Calculated properties

According to r2SCAN+rVV10, HCl adsorbed on fluorinated rutile GeO2(110), with 5.6 terminal F and 5.6 bridging F per nm² (coverage 0.93 per nm², intact) (remark: not checked against measurements; depends on the slab's thickness) has an adsorption energy (negative if bound) of -0.27 eV.
At the r2SCAN+rVV10 level, OH adsorbed on H-terminated Si(100)-(2×1) with one H per dimer atom (coverage 0.85 per nm², intact) (remark: a bond of the surface opens) shows a shortest O-Si bond length between adsorbate and surface of 1.67 Å and a largest O-H bond length change, adsorbed minus free molecule of -0.012 Å.